Calculated properties

According to WC, cubic Cu3 Li1 Se4 Ti1 [P-43m, #215] has a volume of 20.2 Å³/atom.